Calculations on HfNbC₂ (space group P4/mmm) with r2SCAN meta-GGA yield a bulk modulus of 279 GPa.

With r2SCAN+U, we obtain for ferrosilite (FeSiO₃) (space group Pbca) a bulk modulus of 93 GPa. As measured, it has a bulk modulus of 101 GPa (ferrosilite (orthopyroxene)).

With r2SCAN meta-GGA, we obtain for pyrochlore Cd₂Re₂O₇ a bulk modulus of 178 GPa.

With r2SCAN meta-GGA, we obtain for Sc₂AuAl₃ (space group R-3m) a bulk modulus of 108 GPa.